Calculated properties

[G0W0@r²SCAN] KAl(SO4)2 (P-3): minimum direct G0W0 band gap (r2SCAN starting point) = 10.10 eV, difference between the direct and fundamental band gaps (G0W0 from r2SCAN) = 0.18 eV